Computed values

[HSE06 hybrid DFT] BaAu2SiSe2Te2 (C2): average distance from the Au site to its 5 nearest neighbors = 2.982 Å
[r2SCAN meta-GGA] AuTe2S (Cm): average distance from the Au site to its 5 nearest neighbors = 2.777 Å